Calculated properties

Q: What does PET-OMAD-S (machine-learned potential) give for 2H delafossite copper(I) gallium oxide?
A: The mean lattice thermal conductivity at 300 K is 16.90 W/(m K), the lattice thermal conductivity across the c axis at 300 K is 14.72 W/(m K), the lattice thermal conductivity along the c axis at 300 K is 21.26 W/(m K) and the mean lattice thermal conductivity at 300 K with a single isotope of each element is 17.16 W/(m K).

Task: estimate the HSE06 result for ZrTa2C [Cmmm] (+2% biaxial strain in the (001) plane).
Answer: density of states within about 0.2 eV of the Fermi level 0.524 states/eV per atom, mean Fermi velocity 4.029 10⁵ m/s, energy relative to the unstrained cell 17.79 meV/atom and mean in-plane stress, positive in tension 8.428 GPa

Q: What does r2SCAN give for Ba2ZnIn3 [Cm]?
A: The resistivity at 300 K is 62.5 μΩ cm.

Q: What does mBEEF give for Mn2FeC6As6 [P-31m] (remark: doubtful: it includes the strain energy of another functional's geometry)?
A: The energy of formation is 1.17 eV per atom.

Q: What does N12 give for NbNiPt2 [Pmmn]?
A: The energy of formation is -0.62 eV per atom.

Task: estimate the WC result for Lu3RhNi2 [P4/mmm] (keeping the Sc3RhNi2 lattice).
Answer: computed band gap 0.00 eV

Task: estimate the r2SCAN result for HfZr3Au2 [P4mm].
Answer: density of states within about 0.2 eV of the Fermi level 0.403 states/eV per atom

Task: estimate the r2SCAN+D3(BJ) result for SbI3Br2Cl6 [P-1] (at 4.5 gigapascals).
Answer: lowest optical phonon at the zone centre (negative if imaginary) 59.39 cm⁻¹